Computed values

## manganotapiolite (manganese tantalate)
r2SCAN+U results
energy of formation: -2.99 eV per atom

## LuBi$_2$Pa$_3$O$_{12}$ (space group No. 12)
hybrid DFT (HSE06) results
calculated band gap: 4.39 eV

## Co$_2$CuGe$_3$ (space group No. 62)
DFT (r2SCAN) results
density: 8.21 g/cm³
energy above competing phases: 58 meV/atom
cohesive energy: 4.18 eV/atom
states at Fermi level: 0.32 per eV per atom

## La$_2$ScNiPt$_2$C$_4$ (space group No. 25)
DFT (r2SCAN) results
energy of formation: -0.53 eV per atom

## BaMn3Se4 (space group I-42m)
DFT (r2SCAN) results
energy of formation: -1.21 eV per atom

## Nb$_7$Fe$_6$B$_8$ (space group No. 175)
DFT (r2SCAN) results
net moment: 0.00 μB per atom

## CrSn$_3$P$_4$ (space group No. 13)
r2SCAN+rVV10 results
density: 5.43 g/cm³
cohesive energy: 3.54 eV/atom
states at Fermi level: 0.291 per eV per atom

## LuFe$_4$Si$_2$ (space group No. 58), (010) surface
DFT (r2SCAN) results
surface energy: 2.18 J/m²

## Ni$_4$Pt$_3$ (space group No. 146)
DFT (r2SCAN) results
energy of formation: -0.07 eV per atom

## Mg$_3$RuO$_5$ (space group No. 47)
DFT (r2SCAN) results
remark: the magnetic order is undecided
net moment: 0.22 μB per atom

## FeOs$_4$Al$_3$ (space group No. 123)
DFT (r2SCAN) results
net moment: 0.00 μB per atom

## Zr$_6$Si (space group No. 11)
DFT (r2SCAN) results
largest atomic moment: 0.30 μB
magnetisation: 0.00 T
size of the spin polarisation at Fermi level: 0.00 %
lead of parallel spins over the best other order: -9 meV per magnetic atom